PET-OMat-S (machine-learned potential) predicts that rhombohedral SbAs3Ag4Se8 (space group R-3m) (remark: doubtful: the cell and its end members may not have kept one structure) has an enthalpy of mixing ΔH_mix from the R-3m end members SbAgSe2 and AsAgSe2 of 5.842 meV atom⁻¹.